First-principles data

Pb2TiRuO6 in Pm
functional: HSE06+D3
volume: 14 Å³/atom

Zn3TeS2 in Cmc21
functional: Stillinger-Weber (force field)
volume: 23 Å³/atom

TiWGe2Si2 in F222
functional: DFT-PBEsol
volume: 14 Å³/atom

Ta4V4Fe3Co in P4/nbm
functional: HSE12
remark: doubtful: the cell isn't fully relaxed
volume: 14 Å³/atom

Hf2N2O in I4/mmm
functional: DFT-r2SCAN
volume: 17 Å³/atom

Ca3Hg2As3P in Cm
functional: PET-OMAD-S (machine-learned potential)
volume: 23 Å³/atom

Li3AgPb4Te4F4 in I-42m
functional: DFT-PBEsol
volume: 21 Å³/atom

AgRh5Co6Al4 in Cm
functional: PET-OMat-S (machine-learned potential)
volume: 13 Å³/atom